First-principles data

Compound, Method, Nearest-neighbor Fe distance at the lowest-energy site [angstrom], z_ad − z_top(clean) at the lowest-energy site [angstrom], Bader charge q in the most favorable site [e], "Adatom local spin magnetic moment, magnitude, by Hirshfeld analysis at the energetically most favorable site [μB]"
Fe adatom on Fe(100), RPBE, 2.39, 1.37, -0.11, 3.00